Calculated properties

| Crystal | Symmetry | System | Theory | Remark | Result |
|---|---|---|---|---|---|
| Ti2ZrMoTe8 | P2/m, no. 10 | free-standing 2D crystal, layer count 1 | r2SCAN+rVV10 | not the ground state | mean distance to the closest neighbouring atom 2.783 angstrom; thickness between the outermost atoms 3.533 angstrom; cell parameter a 6.587 angstrom; b-axis lattice constant 7.575 angstrom |
| Hf2CSe | P63/mmc | (11-20) surface, 5.1 Å film | r2SCAN | - | mean distance to the closest neighbouring atom 2.339 angstrom; film thickness (nucleus to nucleus) 4.188 angstrom; shortest interatomic distance d_min 2.172 angstrom |
| Cu2CdGeS3Te(0 1 0) | Cm, no. 8 | film 15.8 angstroms in thickness | HSE06 | - | mean distance to the closest neighbouring atom 2.322 angstrom; film thickness (nucleus to nucleus) 15.79 angstrom; shortest interatomic distance d_min 2.142 angstrom |
| Ru3Co2Ni2 | R-3m | (0001) surface, 14.3 Å film | r2SCAN | - | mean distance to the closest neighbouring atom 2.576 angstrom; film thickness (nucleus to nucleus) 12.64 angstrom; shortest interatomic distance d_min 2.557 angstrom |
| LaYCu2O4(11-20) | P-3m1, no. 164 | film 9.2 angstroms in thickness | HSE06 | - | mean distance to the closest neighbouring atom 1.920 angstrom; film thickness (nucleus to nucleus) 7.513 angstrom; shortest interatomic distance d_min 1.795 angstrom |
| LaPbSbO6(11-20) | P312, no. 149 | film 10.9 angstroms in thickness | HSE06 | - | mean distance to the closest neighbouring atom 2.021 angstrom; film thickness (nucleus to nucleus) 10.01 angstrom; shortest interatomic distance d_min 1.887 angstrom |
| Y5RuIr4(1 1 0) | P4/mmm, no. 123 | film 9.6 angstroms in thickness | r2SCAN | - | mean distance to the closest neighbouring atom 2.859 angstrom; film thickness (nucleus to nucleus) 7.422 angstrom; shortest interatomic distance d_min 2.803 angstrom |
| SrPt2CuSi2 | - | (10-10) film, about 11 Å thick (on the ordered crystal's own axes), with Co for the outermost Pt | PBEsol | - | mean distance to the closest neighbouring atom 2.483 angstrom; thickness between the outermost atoms 9.496 angstrom; shortest interatomic distance between a substituted site and the remainder of the film 2.151 angstrom |
| La2RhAl4Ge2(1 0 0) | I4/mmm, no. 139 | film 6.4 angstroms in thickness | r2SCAN | - | mean distance to the closest neighbouring atom 2.681 angstrom; film thickness (nucleus to nucleus) 4.303 angstrom; shortest interatomic distance d_min 2.407 angstrom |
| Ir4Ni5(1 1 0) | I4/mmm, no. 139 | film 11.0 angstroms in thickness | r2SCAN | - | mean distance to the closest neighbouring atom 2.534 angstrom; film thickness (nucleus to nucleus) 9.056 angstrom; shortest interatomic distance d_min 2.510 angstrom |
| HfZrAg2 | - | thin film exposing the (110) face, t ≈ 7 Å, outermost Zr atoms replaced with Nb | PBEsol | - | mean distance to the closest neighbouring atom 2.807 angstrom; thickness between the outermost atoms 4.947 angstrom; shortest interatomic distance between a substituted site and the remainder of the film 2.747 angstrom |
| Pd3CuZn(1 1 0) | Cmcm, no. 63 | film 7.9 angstroms in thickness | r2SCAN | - | mean distance to the closest neighbouring atom 2.539 angstrom; film thickness (nucleus to nucleus) 7.220 angstrom; shortest interatomic distance d_min 2.449 angstrom |
| MgCo4Ge6(0 0 1) | I-42m, no. 121 | film 12.9 angstroms in thickness | r2SCAN | - | mean distance to the closest neighbouring atom 2.350 angstrom; film thickness (nucleus to nucleus) 12.41 angstrom; shortest interatomic distance d_min 2.227 angstrom |
| Pt4Cu5Al | P-1 | (100) surface, 8.4 Å film | r2SCAN | - | mean distance to the closest neighbouring atom 2.506 angstrom; film thickness (nucleus to nucleus) 7.525 angstrom; shortest interatomic distance d_min 2.448 angstrom |
| La2PdGa10 | - | (101) film, about 13 Å thick (on the ordered crystal's own axes), with Al for the outermost Ga | PBEsol | - | mean distance to the closest neighbouring atom 2.628 angstrom; thickness between the outermost atoms 12.45 angstrom; shortest interatomic distance between a substituted site and the remainder of the film 2.443 angstrom |
| Rh3Ga(1 1 1) | Pm-3m, no. 221 | film 6.6 angstroms in thickness | r2SCAN | - | mean distance to the closest neighbouring atom 2.633 angstrom; film thickness (nucleus to nucleus) 4.410 angstrom; shortest interatomic distance d_min 2.617 angstrom |
| Pb4CdS5(1 1 0) | I4, no. 79 | film 12.9 angstroms in thickness | HSE06 | - | mean distance to the closest neighbouring atom 2.652 angstrom; film thickness (nucleus to nucleus) 11.34 angstrom; shortest interatomic distance d_min 2.500 angstrom |
| Zr2GaN(11-20) | R3m, no. 160 | film 6.4 angstroms in thickness | r2SCAN | - | mean distance to the closest neighbouring atom 2.241 angstrom; film thickness (nucleus to nucleus) 4.865 angstrom; shortest interatomic distance d_min 2.075 angstrom |
| TiNb4Ge3 | I4/mcm | (101) surface, 9.0 Å film | r2SCAN | - | mean distance to the closest neighbouring atom 2.628 angstrom; film thickness (nucleus to nucleus) 7.449 angstrom; shortest interatomic distance d_min 2.566 angstrom |
| NaAlSe2(1 0 0) | I4/mcm, no. 140 | film 7.5 angstroms in thickness | HSE06 | - | mean distance to the closest neighbouring atom 2.569 angstrom; film thickness (nucleus to nucleus) 6.548 angstrom; shortest interatomic distance d_min 2.398 angstrom |
| Ni4AgS8(0 0 1) | F-43m, no. 216 | film 14.4 angstroms in thickness | r2SCAN | - | mean distance to the closest neighbouring atom 2.255 angstrom; film thickness (nucleus to nucleus) 12.51 angstrom; shortest interatomic distance d_min 2.207 angstrom |
| FrRbMnF6 | F-43m | (110) surface, 6.3 Å film | HSE06 | - | mean distance to the closest neighbouring atom 2.060 angstrom; film thickness (nucleus to nucleus) 5.171 angstrom; shortest interatomic distance d_min 1.792 angstrom |
| Ir3Co(1 0 0) | I4/mmm, no. 139 | film 3.7 angstroms in thickness | r2SCAN | - | mean distance to the closest neighbouring atom 2.541 angstrom; film thickness (nucleus to nucleus) 1.947 angstrom; shortest interatomic distance d_min 2.534 angstrom |
| Ag8Zn2Ga | - | thin film exposing the (001) face, film thickness ~12 Å, plane indexed on the ordered lattice, Au replacing the outermost Ag atoms | PBEsol | - | mean distance to the closest neighbouring atom 2.688 angstrom; thickness between the outermost atoms 10.99 angstrom; shortest interatomic distance between a substituted site and the remainder of the film 2.581 angstrom |
| YGeBi(0 0 1) | Cmcm, no. 63 | film 10.4 angstroms in thickness | r2SCAN | - | mean distance to the closest neighbouring atom 2.902 angstrom; film thickness (nucleus to nucleus) 9.213 angstrom; shortest interatomic distance d_min 2.459 angstrom |
| Ni3Sn2Sb | Cmcm | (110) surface, 17.7 Å film | r2SCAN | - | mean distance to the closest neighbouring atom 2.542 angstrom; film thickness (nucleus to nucleus) 15.81 angstrom; shortest interatomic distance d_min 2.509 angstrom |
| Ti4Co3Pd(11-20) | R-3m, no. 166 | film 8.5 angstroms in thickness | PBEsol | - | mean distance to the closest neighbouring atom 2.432 angstrom; film thickness (nucleus to nucleus) 6.483 angstrom; shortest interatomic distance d_min 2.293 angstrom |
| MnSnSe4 | C2/m, no. 12 | free-standing 2D crystal, layer count 1 | r2SCAN+rVV10 | - | mean distance to the closest neighbouring atom 2.545 angstrom; thickness between the outermost atoms 3.042 angstrom; cell parameter a 3.696 angstrom; b-axis lattice constant 6.408 angstrom |
| Ti2Nb3Ru5 | - | thin film exposing the (100) face, ≈13-Å-thick layer, film plane {211} in the underlying cubic frame, outermost Ru exchanged for Al | PBEsol | - | mean distance to the closest neighbouring atom 2.569 angstrom; thickness between the outermost atoms 11.92 angstrom; shortest interatomic distance between a substituted site and the remainder of the film 2.667 angstrom |
| Au2Al(0 0 1) | Pnma, no. 62 | film 4.4 angstroms in thickness | r2SCAN | - | mean distance to the closest neighbouring atom 2.733 angstrom; film thickness (nucleus to nucleus) 2.752 angstrom; shortest interatomic distance d_min 2.733 angstrom |
| InSiS3 | C2/m, no. 12 | free-standing 2D crystal, number of layers: 2 | r2SCAN+D3(BJ) | - | mean distance to the closest neighbouring atom 2.215 angstrom; thickness between the outermost atoms 19.10 angstrom; mean interlayer distance 10.48 angstrom |
| PdRuF6(10-10) | R-3, no. 148 | film 7.2 angstroms in thickness | PBEsol | - | mean distance to the closest neighbouring atom 1.899 angstrom; film thickness (nucleus to nucleus) 6.572 angstrom; shortest interatomic distance d_min 1.825 angstrom |